rev-vdW-DF2 predicts that Ba1 Mg3 O4 (space group Cmmm, no. 65) (remark: doubtful) has a directional harmonic mean hole mass ⟨1/mh*⟩⁻¹ of 1.075 mₑ. r2SCAN+rVV10 gives In1 Sc1 Te3 (space group Cmc21, no. 36) a directional harmonic mean hole mass ⟨1/mh*⟩⁻¹ of 0.404 mₑ. r2SCAN+D3(BJ) gives ScSbS2F2 (space group Pmn21) (remark: doubtful) a directional harmonic mean hole mass ⟨1/mh*⟩⁻¹ of 1.003 mₑ. LDA predicts that ordered NaIn0.5Al0.5S2 (space group I-4, no. 82) has a directional harmonic mean hole mass ⟨1/mh*⟩⁻¹ of 0.682 mₑ. r2SCAN predicts that P1 Rh1 Zr1 (space group F-43m, no. 216) has a directional harmonic mean hole mass ⟨1/mh*⟩⁻¹ of 0.353 mₑ. r2SCAN predicts that Be1 Cd2 S1 Se2 (space group P3m1, no. 156) has a directional harmonic mean hole mass ⟨1/mh*⟩⁻¹ of 0.373 mₑ. LDA gives ordered Cd0.75Zn0.25Te (space group R3m, no. 160) a directional harmonic mean hole mass ⟨1/mh*⟩⁻¹ of 0.118 mₑ. r2SCAN gives O1 Sb2 Sr2 Zn2 (space group P63/mmc, no. 194) a directional harmonic mean hole mass ⟨1/mh*⟩⁻¹ of 0.159 mₑ. SCAN predicts that SrNaN (space group I4mm) has a directional harmonic mean hole mass ⟨1/mh*⟩⁻¹ of 0.681 mₑ. BLYP predicts that Ca2Sc2O5 (space group P4/mmm) has a directional harmonic mean hole mass ⟨1/mh*⟩⁻¹ of 1.217 mₑ. r2SCAN predicts that ordered LuTa0.5Nb0.5O4 (space group P2, no. 3) has a directional harmonic mean hole mass ⟨1/mh*⟩⁻¹ of 1.804 mₑ, a highest Γ-point phonon frequency of the simulation cell of 815.3 cm^-1 and an E_mix (ref. LuTaO4 and LuNbO4, both P2/c) of 0.544 meV atom⁻¹. r2SCAN+SOC gives Br1 Cs1 I3 Pb1 Rb1 (space group Imm2, no. 44) a directional harmonic mean hole mass ⟨1/mh*⟩⁻¹ of 0.286 mₑ. r2SCAN+D3(BJ) gives Sn5GeAs6 (space group Cm) a directional harmonic mean hole mass ⟨1/mh*⟩⁻¹ of 0.285 mₑ, a highest Γ-point phonon frequency of the simulation cell of 261.5 cm^-1 and an E_mix (ref. GeAs and SnAs, both C2/m) of 8.385 meV atom⁻¹. r2SCAN predicts that CsLiMgO2 (space group C2/m) (remark: doubtful) has a directional harmonic mean hole mass ⟨1/mh*⟩⁻¹ of 3.337 mₑ. N12 predicts that ZrGeO4 (space group Cmmm) has a directional harmonic mean hole mass ⟨1/mh*⟩⁻¹ of 1.830 mₑ, a Voigt–Reuss–Hill shear modulus of 111.7 GPa, a Young's modulus (Voigt–Reuss–Hill average) of 286.6 GPa, a Voigt-Reuss-Hill Poisson ratio ν_VRH of 0.283 and an aggregate compressional wave velocity VP of 7.999 km s⁻¹. PBEsol gives MgGeAs2 (space group Pna21) a directional harmonic mean hole mass ⟨1/mh*⟩⁻¹ of 0.178 mₑ, a Voigt–Reuss–Hill shear modulus of 24.24 GPa, a Young's modulus (Voigt–Reuss–Hill average) of 63.61 GPa, a Voigt-Reuss-Hill Poisson ratio ν_VRH of 0.312 and an aggregate compressional wave velocity VP of 4.621 km s⁻¹. LDA gives Br1 I2 K1 (space group P63/mmc, no. 194) (remark: doubtful) a directional harmonic mean hole mass ⟨1/mh*⟩⁻¹ of 1.409 mₑ. r2SCAN+rVV10 gives O6 Pb1 Sn1 Ti2 (space group P4mm, no. 99) a directional harmonic mean hole mass ⟨1/mh*⟩⁻¹ of 0.537 mₑ. r2SCAN gives YPdP (space group F-43m) a directional harmonic mean hole mass ⟨1/mh*⟩⁻¹ of 0.153 mₑ. LDA gives ordered Al1.75In0.25O3 (space group Pm, no. 6) a directional harmonic mean hole mass ⟨1/mh*⟩⁻¹ of 3.253 mₑ. HSE06 gives CdMnTe2 (space group Pmm2) (remark: not the ground state) a directional harmonic mean hole mass ⟨1/mh*⟩⁻¹ of 0.244 mₑ and a largest single-site spin moment (m_max) of 4.692 μB. LDA predicts that ordered KSbS0.5Se1.5 (space group P1, no. 1) has a directional harmonic mean hole mass ⟨1/mh*⟩⁻¹ of 0.818 mₑ, a Voigt–Reuss–Hill shear modulus of 9.99 GPa, a Young's modulus (Voigt–Reuss–Hill average) of 25.76 GPa, a Voigt-Reuss-Hill Poisson ratio ν_VRH of 0.290, an aggregate compressional wave velocity VP of 2.847 km s⁻¹ and a transverse wave speed cT in a polycrystalline solid of 1.549 km s⁻¹. r2SCAN predicts that ordered CdSiP1.5As0.5 (space group C2, no. 5) has a directional harmonic mean hole mass ⟨1/mh*⟩⁻¹ of 0.260 mₑ, a Voigt–Reuss–Hill shear modulus of 40.72 GPa, a Young's modulus (Voigt–Reuss–Hill average) of 104.4 GPa, a Voigt-Reuss-Hill Poisson ratio ν_VRH of 0.282 and an aggregate compressional wave velocity VP of 5.611 km s⁻¹. optB88-vdW gives Ba1 Bi2 O4 (space group R-3m, no. 166) a directional harmonic mean hole mass ⟨1/mh*⟩⁻¹ of 1.037 mₑ, a c11 of 99.58 GPa, a c12 of 85.17 GPa, a c13 of 35.33 GPa and a c33 of 67.91 GPa. r2SCAN predicts that Br2 Cl2 Cs2 I2 S1 (space group Fmmm, no. 69) has a directional harmonic mean hole mass ⟨1/mh*⟩⁻¹ of 0.341 mₑ and a highest Γ-point phonon frequency of the simulation cell of 264.6 cm^-1. PBEsol predicts that ordered BeGeP1.5As0.5 (space group C2, no. 5) has a directional harmonic mean hole mass ⟨1/mh*⟩⁻¹ of 0.242 mₑ, a Voigt–Reuss–Hill shear modulus of 62.33 GPa, a Young's modulus (Voigt–Reuss–Hill average) of 150.6 GPa, a Voigt-Reuss-Hill Poisson ratio ν_VRH of 0.208 and an aggregate compressional wave velocity VP of 6.617 km s⁻¹. rev-vdW-DF2 gives Cd4 Mg2 S1 Se1 Te4 (space group C2, no. 5) a directional harmonic mean hole mass ⟨1/mh*⟩⁻¹ of 0.454 mₑ. HSE06 gives Be1 Mg3 Se4 (space group P-43m, no. 215) a directional harmonic mean hole mass ⟨1/mh*⟩⁻¹ of 0.535 mₑ. r2SCAN gives La1 O3 Sc1 (space group C2/c, no. 15) a directional harmonic mean hole mass ⟨1/mh*⟩⁻¹ of 0.874 mₑ, a Voigt–Reuss–Hill shear modulus of 80.74 GPa, a Young's modulus (Voigt–Reuss–Hill average) of 207.0 GPa, a highest Γ-point phonon frequency of the simulation cell of 694.0 cm^-1, a Voigt-Reuss-Hill Poisson ratio ν_VRH of 0.282 and an aggregate compressional wave velocity VP of 6.781 km s⁻¹. r2SCAN gives Be1 Mg1 N2 Sr1 (space group I4mm, no. 107) a directional harmonic mean hole mass ⟨1/mh*⟩⁻¹ of 0.728 mₑ. PBEsol predicts that CsLi2VO4 (space group I-42m) (remark: doubtful) has a directional harmonic mean hole mass ⟨1/mh*⟩⁻¹ of 1.349 mₑ. LDA predicts that Ba2AuO2F (space group R-3m) (remark: doubtful) has a directional harmonic mean hole mass ⟨1/mh*⟩⁻¹ of 3.672 mₑ.